compound	space group	system	functional	result
cubic BaZrO$_3$	Pm$\bar{3}$m, no. 221	on the lattice of SrZrO3	PBE	conduction-band effective mass 0.48 m_0
Pb2ZrSnO6	P4/mmm	-	PBE	formation energy -1.79 eV/atom
La2TiScO6	P4/mmm	-	PBE	density of states within about 0.2 eV of the Fermi energy 0.404 states/eV per atom
SiP$_2$O$_7$	P6$_3$/m, no. 176	+3% biaxial strain in the (0001) plane	LDA	calculated minimum direct energy gap 6.104 eV